Within DFT (PBEsol), KMoO3 [Pm-3m] (wavelength: 633, thickness: 10) is found to have a plasma energy (minimum over polarisation directions) of 5.12 eV, a principal plasma energy ratio ħω_p,mid/ħω_p,max of 1, a width of the transparency window above the lowest plasmon of 1.01 eV, a reflectance at 633 nm of 67 %, a −ε_1/ε_2 at 633 nm of 2.35 and a CIELAB L* of 40. Within r2SCAN+rVV10, NaHfSeS [R-3m] is found to have a plasma energy (minimum over polarisation directions) of 1.27 eV, a solar absorptance of a flat surface of 60 %, a −ε_1/ε_2 at 633 nm of 0.00, a reflectance at 633 nm of 8 % and a luminous transmittance T_lum at a film thickness of 10 nm of 84 %. Within DFT (PBEsol), Pd4HgIn3 [Im-3m] (wavelength: 800, thickness: 10) is found to have a plasma energy (minimum over polarisation directions) of 7.13 eV, a reflectance at 800 nm of 90 %, a −ε_1/ε_2 at 800 nm of 4.34, a CIELAB L* of 69, a redness (a*) of 8 and a CIE b* of -3. NaSn2As2 [R-3m] was studied in DFT (r2SCAN), where its plasma energy (minimum over polarisation directions) equals 1.84 eV, its solar absorptance of a flat surface equals 59 %, its −ε_1/ε_2 at 555 nm equals 0.00, its reflectance at 555 nm equals 40 %, its T_vis (daylight, 10 nm thick film) equals 31 % and its polarised reflectance contrast ΔR at 555 nm equals 11 points. Within DFT (r2SCAN), Li4Pt3Bi3 [Imm2] (wavelength: 633, thickness: 10) is found to have a plasma energy (minimum over polarisation directions) of 4.34 eV, a principal plasma energy ratio ħω_p,mid/ħω_p,max of 0.96, a reflectance at 633 nm of 73 %, a −ε_1/ε_2 at 633 nm of 1.62, a CIELAB L* of 79 and a redness (a*) of 8. SrYS2 [R-3m] was studied in DFT (r2SCAN), where its plasma energy (minimum over polarisation directions) equals 3.93 eV, its solar absorptance of a flat surface equals 47 %, its −ε_1/ε_2 at 633 nm equals 1.06, its reflectance at 633 nm equals 52 %, its T_vis (daylight, 10 nm thick film) equals 90 % and its polarised reflectance contrast ΔR at 633 nm equals 22 points. LiZnIn [P-6m2] (wavelength: 300, thickness: 10) was studied in DFT (PBEsol), where its plasma energy (minimum over polarisation directions) equals 5.97 eV, its principal plasma energy ratio ħω_p,mid/ħω_p,max equals 0.79, its reflectance at 300 nm equals 74 %, its −ε_1/ε_2 at 300 nm equals 2.12, its CIELAB L* equals 87 and its redness (a*) equals 0.00. Within DFT (r2SCAN), TlNb3S6 [P-62m] is found to have a plasma energy (minimum over polarisation directions) of 0.23 eV, a solar absorptance of a flat surface of 71 %, a T_vis (daylight, 200 nm thick film) of 14 %, a principal plasma energy ratio ħω_p,mid/ħω_p,max of 1, a reflectance at 555 nm of 30 % and a −ε_1/ε_2 at 555 nm of 0.00.